compound, symmetry, case, functional, result
LaPN2, C2/c, -, "derived from AMSET without the carriers' screening of phonons (r²SCAN's bands fitted to HSE06's, with spin-orbit coupling), and from the phonons' Boltzmann equation (r²SCAN)", peak figure of merit with holes at 600 K for the lattice scaled from 300 K 0.165
RbK2Ag3As2, R-3m, "temperature: 600, bands: hse06, carriers: holes, doping: 19", strained cells' stresses (r²SCAN+rVV10), "longitudinal modulus, as AMSET was given it 48 GPa"
monoclinic Sc6CN2, C2/m, -, DFT (r2SCAN), shear modulus 61 GPa; Young's modulus 152 GPa
tetragonal BaPd2As2, I4/mmm, -, "Meep, on r²SCAN+rVV10", contrast of the mask's dense lines 97.3 %; mask's difference in best focus between two pitches 6.3 nm